Computed values

interstitial O near the interface of orthorhombic Hf0.5Zr0.5O2(100) on amorphous SiO2, 1.3 Å into the amorphous SiO2 from interface 1, bonded to 1 O + 1 Si at charge 0, bonded to 1 Hf + 1 Si at charge -2 by TASK (remark: one site in one model; a metastable level in HSE06; the same calculation in HSE06 missed its lab check) -> transition level above valence band of orthorhombic Hf0.5Zr0.5O2 (0/-1) 1.73 eV, transition level above valence band of orthorhombic Hf0.5Zr0.5O2 (-1/-2) 0.59 eV